First-principles data

Task: estimate the RPBE result for B substituting for Si at the coincidence interface of tetragonal WSi2(110) with Ti-terminated TiN(111) (one solute atom per 0.71 nm², matched at 4:9 surface cells, rotated by 0.2°, TiN strained by 1.2% and 0.4%) (remark: not checked against measurements; an idealized interface, with no sites tried inside the TiN).
Answer: segregation energy from a substitutional site in bulk WSi2 (negative if bound) (most stable site) -0.74 eV

Q: What does r2SCAN give for S substituting for Si at the coincidence interface of tetragonal WSi2(110) with Si-terminated 3C-SiC(111) (one solute atom per 0.71 nm², matched at 4:9 surface cells, rotated by 0.2°, SiC strained by -1.7% and -2.5%) (remark: not checked against measurements; an idealized interface, with no sites tried inside the SiC)?
A: The segregation energy from a substitutional site in bulk WSi2 (negative if bound) (most stable site) is -2.79 eV.

Task: estimate the PBEsol result for S substituting for W at the coincidence interface of tetragonal WSi2(110) with Ta-terminated WC-type TaN(0001) (one solute atom per 0.71 nm², matched at 4:9 surface cells, rotated by 0.2°, TaN strained by 3.1% and 2.3%) (remark: not checked against measurements; an idealized interface, with no sites tried inside the TaN; the solute relaxes over 1 Å off that site).
Answer: segregation energy from a substitutional site in bulk WSi2 (negative if bound) (most stable site) -3.11 eV

Task: estimate the PBEsol result for Cl replacing W at the (211) twin in C11b-structured WSi2 (one solute atom per 0.85 nm²) (remark: not checked against measurements; the solute relaxes over 1 Å off that site).
Answer: segregation energy from a substitutional site in bulk WSi2 (negative if bound) (most stable site) -1.93 eV